crystal	symmetry	method	maximum long-time d-shell magnetic moment in the paramagnetic phase [μB]	highest instantaneous on-site magnetic moment of the d electrons [μB]	effective mass enhancement
CoNiAgAl3	P4mm	PBEsol+DMFT	0.284	1.317	1.445
TaTcIrAl	P4/nmm	PBEsol+DMFT	0.056	1.601	1.033
Ti2Mn2VNiAl2	P-4m2	PBEsol+DMFT	2.004	2.683	2.671
Co3Pt4Cu	P4/mmm	PBEsol+DMFT	1.499	1.891	3.145
Ni3Pd3InSn	Pm	PBEsol+DMFT	0.259	1.006	1.807
MgPt4Ni2Pd2	Imm2	PBEsol+DMFT	0.420	1.046	1.579
MoSi2C3	Cmc21	PBEsol+DMFT	0.315	1.794	1.240
IrCo3Ag	R3m	PBEsol+DMFT	1.250	1.768	2.871